Formula & Symmetry & Method & Direction-averaged hole mass m$_{h}$ (harmonic mean) [m0] \\
\hline
AlGa$_{2}$InO$_{6}$ & R$\bar{3}$, rhombohedral & r2SCAN meta-GGA & 1.881 \\